Calculated properties

According to MACE-MPA-0 (machine-learned potential), Fe2Co3Ni3 (space group P4mm, No. 99) ((110) in-plane biaxial strain of +4.5%) has a cell volume per atom of 12 Å³ per atom.
At the DFT-r2SCAN level, Nb2CN (space group Pm, No. 6) (-3% (100) biaxial strain, out-of-plane dimension fixed) shows a mean nearest-neighbour distance of 2.147 angstrom and a distance from Nb to its farthest first-shell neighbor of 2.260 angstrom.
According to DFT-PBE, CaMnSO2 (space group P4/mmm, No. 123) (at 4 GPa) has an average DOS within approximately ±0.4 eV of the Fermi level of 0.264 states/eV per atom and a maximum atom-resolved spin moment of 2.514 μ_B.
According to DFT-PBEsol, RhTe (space group F-43m) has a calculated band gap Eg of 0.0 eV.